DFT results

formula	system	method	remark	result
the reaction SiH3Cl* → SiH3* + Cl* on Si-terminated C54-TiSi2(111) precovered with 4.4 CH3CH(CH3)O per nm²	1.36 nm² cell	harmonic transition-state theory on optB88-vdW//rev-vdW-DF2	the same calculation in rev-vdW-DF2 missed its lab check on clean surfaces' barriers; the layer has a lower arrangement that the search missed; the saddle has no imaginary mode on a rigid slab; the surface itself rearranges; counts from the reactant's rearranged layer; the top may be too high, as its layer is in a higher form than the reactant's; the search may have missed a lower arrangement of the layer; further bonds break past the saddle	log10 of the reactive sticking probability at 300 °C, assuming no blocking by the layer -10.6
reaction Rh(EtCp)(chd)* → Rh(cyclo[CH2CHCHCHCHCH])(EtCp)* + H* on Rh(211) precovered with 11.2 H per nm²	1.78 nm² cell, chd: 1,3-cyclohexadiene	harmonic transition-state theory on RPBE//rev-vdW-DF2	the barrier may be far too high, as the path may not begin at the reactant's lowest pose; only an estimate, as no saddle converged; may be too fast, as any rise to the separated fragments isn't counted; further bonds break past the saddle	log10 of the reactive sticking probability at 300 °C, assuming no blocking by the layer -18.3
Al(C<sub>2</sub>H<sub>5</sub>)<sub>3</sub>_ad → Al(C<sub>2</sub>H<sub>5</sub>)<sub>2</sub>_ad + C<sub>2</sub>H<sub>5</sub>_ad on Cl-precovered RuAl(100) (Al-term., 5.6 Cl_ad/nm²)	slab cell with a surface area of 1.07 nm²	harmonic transition-state theory on RPBE//rev-vdW-DF2	the search may have missed a lower arrangement of the layer; any barrier to entering the layer is left out; may be too fast, as any rise to the separated fragments isn't counted	log10 of the reactive sticking probability at 300 °C, assuming no blocking by the layer -7.5
the reaction Rh(CH2CHCH2)(CO)2* → Rh(CO)2* + CH2CHCH2* on Al/Rh-terminated RhAl(110) precovered with 15.8 Rh per nm²	1.01 nm² cell	harmonic transition-state theory on RPBE//rev-vdW-DF2	the saddle is mainly another motion than the bond's breaking; may be too fast, as any rise to the separated fragments isn't counted	log10 of the fraction of gas-phase collisions with the surface that lead to reaction at 300 °C -2.9
the reaction HCHO* → HCO* + H* on Ru(0001) precovered with 0.6 cymene per nm²	1.59 nm² cell, cymene: p-cymene	harmonic transition-state theory on RPBE//rev-vdW-DF2	any barrier to entering the layer is left out	log10 of the reactive sticking probability at 300 °C, assuming no blocking by the layer -0.3
the reaction Ir(C2H4)2(Cp)* → Ir(cyclo[CCHCHCHCH])(C2H4)2* + H* on Ir(111) precovered with 3.7 NH per nm²	1.61 nm² cell	harmonic transition-state theory on optB88-vdW//rev-vdW-DF2	the same calculation in rev-vdW-DF2 missed its lab check on clean surfaces' barriers; the layer has a lower arrangement that the search missed; the layer rearranges into a lower form than its reference; the search may have missed a lower arrangement of the layer; any barrier to entering the layer is left out; may be too fast, as any rise to the separated fragments isn't counted	log10 of the reactive sticking probability at 300 °C, assuming no blocking by the layer 0.0
Mo((CH<sub>3</sub>)<sub>3</sub>CN)2Cl<sub>2</sub>* → Mo((CH<sub>3</sub>)<sub>3</sub>CN)2Cl* + Cl* on Mo(110) with 11.4 Si nm⁻² preadsorbed	slab cell with a surface area of 1.75 nm²	harmonic transition-state theory on r2SCAN+rVV10//rev-vdW-DF2	the same calculation in rev-vdW-DF2 missed its lab check on clean surfaces' barriers; the surface itself rearranges; may be too fast, as any rise to the separated fragments isn't counted	log10 of the fraction of gas-phase collisions with the surface that lead to reaction at 300 °C 0.0
the reaction MoOCl4* → MoCl4* + O* on Si-terminated Mo3Si(110) precovered with 7.4 Cl per nm²	1.35 nm² cell	harmonic transition-state theory on RPBE//rev-vdW-DF2	the layer rearranges into a higher form than its reference, and a lower one may exist; any barrier to entering the layer is left out; may be too fast, as any rise to the separated fragments isn't counted	log10 of the reactive sticking probability at 300 °C, assuming no blocking by the layer -35.2
HI* → H* + I* on CoAl(110) (Al/Co-terminated) with 3.3 I/nm² preadsorbed	slab cell with a surface area of 0.91 nm²	harmonic transition-state theory on r2SCAN+rVV10//rev-vdW-DF2	the same calculation in rev-vdW-DF2 missed its lab check on clean surfaces' barriers; any barrier to entering the layer is left out; the saddle is mainly another motion than the bond's breaking; the slab's lower magnetic state isn't used	log10 of the reactive sticking probability at 300 °C, assuming no blocking by the layer 0.0
reaction Ni(tmeda)Cl2* → NiCl2* + tmeda* on Ni/Si-terminated NiSi(111) precovered with 7.8 Ni per nm²	1.54 nm² cell, tmeda: tetramethylethylenediamine	harmonic transition-state theory on r2SCAN+rVV10//rev-vdW-DF2	the same calculation in rev-vdW-DF2 missed its lab check on clean surfaces' barriers; the path may rise further; only an estimate, as no saddle converged; may be too fast, as any rise to the separated fragments isn't counted; may be bound too weakly, as this method favours another spin	log10 of the fraction of gas-phase collisions with the surface that lead to reaction at 300 °C 0.0
reaction SiH3N(CH3)2* → N(CH3)2* + SiH3* on Ru/Si-terminated CsCl-type RuSi(110) precovered with 6.2 CO per nm²	slab cell with a surface area of 0.97 nm²	harmonic transition-state theory on optB88-vdW//rev-vdW-DF2	the same calculation in rev-vdW-DF2 missed its lab check on clean surfaces' barriers; the surface itself rearranges; no saddle was found on the path; may be too fast, as any rise to the separated fragments isn't counted	log10 of the reactive sticking probability at 300 °C, assuming no blocking by the layer -0.1
SiH<sub>2</sub>Cl<sub>2</sub>(ads) → SiH<sub>2</sub>Cl(ads) + Cl(ads) on Si-terminated NbSi<sub>2</sub>(10-12) at an Cl precoverage of 9.1 nm⁻²	slab cell with a surface area of 1.53 nm²	harmonic transition-state theory on optB88-vdW//rev-vdW-DF2	the same calculation in rev-vdW-DF2 missed its lab check on clean surfaces' barriers; the layer has a lower arrangement that the search missed; the surface itself rearranges; counts from the reactant's rearranged layer; the top may be too high, as its layer is in a higher form than the reactant's; the search may have missed a lower arrangement of the layer; may include a further rebuilding of the surface; any barrier to entering the layer is left out; only an estimate, as no saddle converged	log10 of the reactive sticking probability at 300 °C, assuming no blocking by the layer -18.2
the reaction Sc(MeCp)3* → Sc(cyclo[C(CH2)CHCHCHCH])(MeCp)2* + H* on Al/Sc-terminated Al3Sc(111) precovered with 3.4 C2H5 per nm²	2.03 nm² cell	harmonic transition-state theory on rev-vdW-DF2	this method missed its lab check on clean surfaces' barriers; the surface itself rearranges; the layer rearranges into a higher form than its reference, and a lower one may exist; any barrier to entering the layer is left out; may be too fast, as any rise to the separated fragments isn't counted	log10 of the reactive sticking probability at 300 °C, assuming no blocking by the layer -8.3
the reaction Si3H8* → SiH3SiH2* + SiH3* on Si-terminated TaSi2(10-12) precovered with 7.9 CH3O per nm²	1.53 nm² cell	harmonic transition-state theory on r2SCAN+rVV10//rev-vdW-DF2	the same calculation in rev-vdW-DF2 missed its lab check on clean surfaces' barriers; the layer has a lower arrangement that the search missed; the surface itself rearranges; counts from the reactant's rearranged layer; the top may be too high, as its layer is in a higher form than the reactant's; the search may have missed a lower arrangement of the layer; may include a further rebuilding of the surface; getting through the layer probably has a higher barrier; only an estimate, as no saddle converged	log10 of the reactive sticking probability at 300 °C, assuming no blocking by the layer -15.8
SiH<sub>3</sub>Cl* scission to SiH<sub>2</sub>Cl* + H* on Si-terminated IrSi (011) (axis convention b < a < c) precovered by 5.1 F nm⁻²	slab cell with a surface area of 1.57 nm²	harmonic transition-state theory on optB88-vdW//rev-vdW-DF2	the same calculation in rev-vdW-DF2 missed its lab check on clean surfaces' barriers; any barrier to entering the layer is left out	log10 of the reactive sticking probability at 300 °C, assuming no blocking by the layer -0.1
reaction SiH3CH3* → CH3* + SiH3* on Ni-terminated δ-Ni2Si(100) (axes b < a < c) precovered with 2.9 PF3 per nm²	slab cell with a surface area of 1.05 nm²	harmonic transition-state theory on r2SCAN+rVV10//rev-vdW-DF2	the same calculation in rev-vdW-DF2 missed its lab check on clean surfaces' barriers; the barrier may be too high, as the path starts above the reactants' lowest state; the layer rearranges into a higher form than its reference, and a lower one may exist	log10 of the reactive sticking probability at 300 °C, assuming no blocking by the layer -0.4